Calculated properties

V<sub>2</sub>AlC (P6<sub>3</sub>/mmc), MAX-phase structure, in tension along [2-1-10], other stresses relaxed by r²SCAN (remark: run without spin, though a magnetic state lies lower at the highest stress) -> bond length d of the most stretched Al–Al pair at a tensile strain of 0% 2.885 Å, bond length d of the most stretched Al–Al pair at a tensile strain of 1% 2.913 Å, bond length d of the most stretched Al–Al pair at a tensile strain of 2.5% 2.957 Å, bond length d of the most stretched Al–Al pair at a tensile strain of 5% 3.029 Å, bond length d of the most stretched Al–Al pair at a tensile strain of 7.5% 3.101 Å, bond length d of the most stretched Al–Al pair at a tensile strain of 10% 3.173 Å